First-principles data

| compound | space group | system | method | remark | result |
|---|---|---|---|---|---|
| Mo vacancy near the interface of h-BN on monolayer MoS2 | - | 3.1 Å into the monolayer MoS2 from interface 2, at a site bonded to 6 S, Fermi level at the VBM of monolayer MoS2, against bcc Mo | r²SCAN+rVV10 | one site in one model; not converged with the cell's size; a broken-symmetry spin state; not checked against measurements | formation energy for a defect charge of +2 7.68 eV; formation energy for a defect charge of 0 7.53 eV |
| gaseous Si(tBu)F2⁺ | - | singlet, cation of: (tert-butyl)difluorosilicon | ωB97X-D3(BJ) | - | silicon–carbon distance (centre to ligand) 1.833 Å; silicon–fluorine distance (centre to ligand) 1.546 Å; angle C-Si-F 124 °; F–Si–F angle 112 ° |
| gas-phase dissociation Ir(allyl)(CO)2⁺ → Ir(allyl)(CO) + CO⁺ | - | - | ωB97M-V//ωB97X-D3(BJ) | not checked against measurements | dissociation energy D_0 8.82 eV |
| indium gallium zinc oxide (InGaZnO$_{4}$) | P2/m, monoclinic | missing indium atom ($\mathrm{v_{In}}$), Ga and Zn ordered in rows, charge -2, spin 1/2, on the In site with 6 O at a mean 2.19 Å, about Cs symmetry, nucleus: O with 1 Zn at 2.02 Å and 2 In at 2.23 Å, with the most spin | HSE06 hybrid DFT | - | N$_{p}$↑ − N$_{p}$↓ in the atom's PAW sphere 0.723 electrons |
| free-standing HfO$_{2}$ slab (parent phase: monoclinic P21/c, orientation: (-111), cation layers: 6) | - | bare, doped with 2 N for O and 1 O vacancy per 44 Å² cell, dopants in the outermost cation layer | PBEsol on r²SCAN+rVV10 geometries | the same calculation in r2SCAN+rVV10 missed its lab check | energy change on dopant segregation from the middle of the slab (negative if energetically preferred) -0.486 eV per N |
| conversion of the ring species cyclo[C(CH$_{2}$CH$_{3}$)CH$_{2}$CH$_{2}$CH$_{2}$CH$_{2}$CH]* to cyclo[C(CH$_{2}$CH$_{3}$)CH$_{2}$CH$_{2}$CH$_{2}$CHCH]* with release of H* onto Mo(110) | - | - | r²SCAN+rVV10//rev-vdW-DF2 | the same calculation in rev-vdW-DF2 missed its lab check | forward barrier E$_{a}$,fwd, referenced to the adsorbed reactant 0.18 eV; apparent activation barrier, referenced to the gas-phase reactant -1.68 eV |
| clean rutile GeO$_{2}$(110) surface | - | surface O atom (bonded to 2 Ge; level with the surface's top heavy atom; one of 6 alike) | PBEsol ΔSCF on r²SCAN+rVV10 geometries | its lab check passed, but had no case like this | O 1s XPS binding energy on the vacuum scale with single-line experimental calibration 536.58 eV; oxygen 1s core-electron binding energy shift (ΔCEBE) from the same level in the substrate -1.35 eV |
| Ga$_{2}$O$_{3}$ (amorphous) | - | O atom (bonded to 3 Ga; 2.88 Å from the defect) at interstitial H (charge +1; as a hydroxyl; nearest metals Ga at 2.3 Å, Ga at 2.4 Å, Ga at 2.4 Å, Ga at 2.8 Å and Ga at 3.0 Å) | LAK on r²SCAN geometries | such values missed their lab check; a learned potential made the glass | ¹⁷O NMR quadrupolar coupling parameter C_Q 4.02 MHz |
| tetragonal (P42/nmc) phase of Hf$_{0.5}$Zr$_{0.5}$O$_{2}$ doped with Sc on 6.25% of cation sites, with 1.56% of the O sites vacant for charge compensation | - | coherent with the (111) plane of the polar phase at -2% biaxial strain, in its own most stable orientation, one SQS supercell (Hf$_{15}$Zr$_{15}$Sc$_{2}$O$_{63}$) | r²SCAN+rVV10 | the tetragonal cell is distorted, and is tetragonal only on average | volume per cation 33.32 Å³; average in-plane stress (positive = tensile, negative = compressive) -1.6 GPa |
| OH⁻ attack on a GeHF$_{2}$-SiH$_{3}$ cluster representing SiGe with Ge–Si bond rupture in aqueous medium | - | 3 added explicit waters, c(etchant) = 1 mol/L, along the associative path | r²SCAN-D4/SMD//B3LYP-D4 | this method missed its lab check; in ωB97M-V/SMD it lies below a neighboring minimum, so is no barrier from that side | ΔG(TS3, H transfer) vs. separated reactants at 25 °C 66.2 kJ/mol |
| SiO$_{2}$ (amorphous, 1.4 free OH/nm²) | - | one impact of a neutral 25 eV Ar atom, incident along the normal, on a line that passes 0.34 Å from O 0.6 Å below the top and 1.46 Å from Si 1.2 Å below the top, slab at 0 K, at the moment of the greatest force on the projectile | PBEsol on r²SCAN geometries | not checked against measurements; one trajectory, not a mean; a learned potential made the glass | relative potential energy (reference: substrate at rest, projectile far from the surface) 8.46 eV |
| the aqueous equilibrium [Ni(HO2)(H2O)5]⁺ ⇌ [Ni(HO2)(OH)(H2O)4] + H⁺ | - | ligand, in any protonation state: peroxide | PBE0-D3(BJ)/SMD//B3LYP-D4 with 12 explicit outer waters | the same calculation in ωB97M-V/SMD missed its lab check; the method's mean absolute error on like measurements is 2.2 log units | −log K$_{a}$ at 25 °C 6.6 |
| bare α-Al2O3(0001) | - | surface Al atom (bonded to 3 O, and to Cl of the adsorbate; 0.3 Å above the adsorbate-free surface's top heavy atom) beside intact adsorbed SiMe3Cl, coverage 0.73 per nm² | r²SCAN ΔSCF on r²SCAN+rVV10 geometries | its lab check passed, but had no case like this; its calibration, in a metal, may not carry over; at best metastable, as a reacted form is lower | aluminum 2p3/2 ionisation energy referred to the adsorbate-free surface's vacuum level after calibration against a single measured line 78.66 eV |
| the gas-phase dissociative electron attachment e⁻ + ZrCl2(NEtMe) → ZrCl(NEtMe)⁻ + Cl | - | - | ωB97M-V//ωB97X-D3(BJ) | not checked against measurements | thermochemical threshold E$_{th}$(0 K) 4.56 eV |
| ferroelectric Pca2_1 Hf$_{0.5}$Zr$_{0.5}$O$_{2}$(001) film sandwiched between W(110) electrodes under short-circuit conditions | - | 8 cation planes, ordered cation sublattice, film's in-plane lattice imposed on bcc W, abrupt monodomain model, top interface with La on all outermost cation sites and a deficit of 1/2 O per such site, P (from cubic fluorite) pointing toward the bottom interface | PBEsol on r²SCAN+rVV10 geometries | the same calculation in HSE06 missed its lab check | n-type Schottky barrier with polarisation pointing away from the interface 1.97 eV; E$_{C}$ − E$_{F}$ at the interface that the polarisation points towards 1.65 eV; depth of the valence-band maximum below the electrode Fermi level (P away from the interface) 2.07 eV; hole barrier height for polarization directed toward the interface 2.39 eV |
| W(110), with half a layer of O in threefold hollows (2×1) | - | etch step *W + *OH + HCl(g) → *W-Cl + H2O(g) (HCl turning OH into H2O; once the site has reacted with 1 HCl), 1.13 nm² surface cell | RPBE//r²SCAN+rVV10 | not checked against measurements; a lower path may exist | forward activation barrier starting from the adsorbed reactant 0.35 eV; relative energy of the transition state, with the separated reactants as zero 0.26 eV; activation energy of the reverse reaction, measured from the adsorbed products 0.56 eV |
| polar orthorhombic Hf$_{0.5}$Zr$_{0.5}$O$_{2}$ (space group 29) with a cation-site Ce fraction of 6.25% | - | uniform cation-plane-crossing switching path through Pbcm (oxygen crosses), (001) film, ε$_{biax}$ = -2%, one quasirandom Hf$_{15}$Zr$_{15}$Ce$_{2}$O$_{64}$ cell | r²SCAN+rVV10 | - | mean anion displacement relative to the cations 0.705 Å; average effective charge carried by an anion during switching -1.98 e |
| two-atom system of uncharged Al and Rh in free space | - | head-on impact, CM-frame energies, lowest electronic state obtained | scalar-relativistic LDA | not checked against measurements | minimum approach distance at an energy of 1 eV 1.575 Å; minimum approach distance at an energy of 3 eV 1.519 Å; minimum approach distance at an energy of 10 eV 1.391 Å; minimum approach distance at an energy of 30 eV 1.213 Å; minimum approach distance at an energy of 100 eV 0.981 Å; minimum approach distance at an energy of 300 eV 0.748 Å |
| gas-phase reaction RuO4 + Si(OH)(OSiH3)3 → RuO3(OSi(OSiH3)3)(OH) | - | second reactant: a molecular model of a lone silanol; surface modeled: silica | ωB97M-V//ωB97X-D3(BJ) | not checked against measurements; a species has a lower, rearranged form | reaction enthalpy ΔH$_{r}$ (298 K) 95.5 kJ/mol; ΔG of reaction at 100 °C and 1 bar 165.6 kJ/mol; ΔG of reaction at 200 °C and 1 bar 184.7 kJ/mol; ΔG of reaction at 300 °C and 1 bar 203.7 kJ/mol; ΔG of reaction at 400 °C and 1 bar 222.5 kJ/mol |
| one Mg atom on free-standing monolayer 1H-WSe2 with a vacancy of one W and three of its Se neighbours (cut from the upper face) | - | at the transition state for passing through | r²SCAN+rVV10 | - | energy required to deform the sheet 1.18 eV |
| F dopant on the N sublattice at the (10-10)-plane 180° domain wall in wurtzite GaN | - | inversion boundary IDB* with zigzag structure, defect with q = +2, periodic wall area 99 Å² per defect | PBEsol on r²SCAN+rVV10 geometries | not checked against measurements; uncorrected for its images' field, which can attract the wall | domain-wall binding energy of the defect (positive = bound) 0.343 eV; magnitude of the defect energy difference between the two domains 0.000 eV |
| reactant complex of the gas-phase ligand exchange AlCl3 + Al(N(CH3)2)3 → Al(N(CH3)2)Cl2 + Al(N(CH3)2)2Cl | - | in the singlet electronic state | PW6B95-D3(BJ)//ωB97X-D3(BJ) | not checked against measurements | H(298 K) − ΣH(free reactants, 298 K) -48.5 kJ/mol |
| SiO$_{2}$ on (001)-oriented Si | - | added N atom (bonded to 3 Si at 1.79 to 1.85 Å; 1.2 Å into the Si from the interface) at a Si dangling bond (backed by three Si, a model of the Pb1 centre) with N in place of the Si (charge 0; 1.2 Å into the Si from the interface) in a stack | PBEsol ΔSCF on HSE06 geometries | atoms' shifts narrowly missed their lab check; one small model of the interface | XPS binding energy of N 1s from the silicon valence-band edge, calibrated to a single measured peak 397.75 eV |
| atomic O adsorbed on Al-terminated RuAl(100) precovered with 20.5 O per nm² | - | surface cell area 1.07 nm² | rev-vdW-DF2 | this method missed its lab check on clean surfaces; the surface itself rearranges; an adsorbed state may be short-lived; the layer has a lower arrangement that the search missed; may include a further rebuilding of the surface | formation energy with H$_{2}$O(g) and H$_{2}$(g) as reference states -1.31 eV; coverage-induced change in adsorption energy from the clean surface (positive if weaker) -0.20 eV |